Simulation summary

According to HSE06 on r2SCAN geometries, a Zn atom (bonded to 5 O; 2.40 Å from the defect) at interstitial H (charge -1; as a hydroxyl; nearest metals Zn at 2.4 Å, In at 2.6 Å, In at 2.6 Å, Zn at 2.8 Å and In at 3.2 Å) in amorphous InGaZnO4 (remark: such values missed their lab check; a learned potential made the glass; it may ionize in a larger cell; metals trap two of the electrons, and in HSE06 such forms are almost never as stable as charge +1; includes a lasting rearrangement of the glass) has a ⁶⁷Zn quadrupole coupling constant (C_Q) of -15.0 MHz.